Computed values

LaScAuSi2 (I-4m2) by HSE12s+SOC → theoretical VBM–CBM gap 0.0 eV
Mn3Pb (Pm-3m) by DFT (PBEsol) (remark: not the ground state) → theoretical VBM–CBM gap 0.0 eV
Na<sub>2</sub>CsNbO<sub>4</sub> (I-42m), -2% equibiaxial strain in (001) by hybrid DFT (HSE06) → theoretical VBM–CBM gap 5.4 eV
In<sub>2</sub>PAs (P3m1), +1.2% equibiaxial strain in (0001) by DFT (PBEsol) → theoretical VBM–CBM gap 0.0 eV
KSrP (F-43m) by QSGW → theoretical VBM–CBM gap 2.5 eV
Ge<sub>3</sub>Ga<sub>3</sub>Sb<sub>3</sub>SeS<sub>2</sub> (P31m), -2% strain applied along the [11-20] axis by HSE06+D3(BJ) → theoretical VBM–CBM gap 0.6 eV
silica (C222<sub>1</sub>), under +2.4% shear between [100] and [010] by optB88-vdW → theoretical VBM–CBM gap 5.5 eV [observed: unstrained SiO2 (quartz, P3121): band gap = 9.3 eV (single crystal, 298 K, indirect)]
MoPt5 (P-62m) by DFT (r2SCAN) → theoretical VBM–CBM gap 0.0 eV